We ran revPBE on a (10$\bar{1}$0)-oriented surface of TiMoN$_2$ (P$\bar{3}$m1, no. 164) (4.9 Å film) (remark: doubtful: it includes the strain energy of another functional's geometry) and found that its surface formation energy is 1.78 J/m2.